{"compound": "amorphous Si2N2O with 1.7 NH2, 3.4 OH and 3.4 NH per nm²", "system": "recoil ejection of OH from the surface, kick along the outward normal to the group OH as a whole, which has 1 O-Si bond to the surface and whose O lies 1.02 Å below the highest atom, 1.18 nm² cell at 0 K", "method": "r2SCAN meta-GGA", "remark": "a learned potential made the glass", "pre-recoil O–Si bond distance between the kicked species and the surface [Å]": 1.62, "O-H bond length within the group (before the kick) [Å]": 0.98, "Q_Bader(group) before recoil [e]": -0.82, "QTAIM charge of the kicked O atom prior to the kick [e]": -1.49, "average Bader charge on the bonded Si neighbours prior to recoil [e]": 3.14}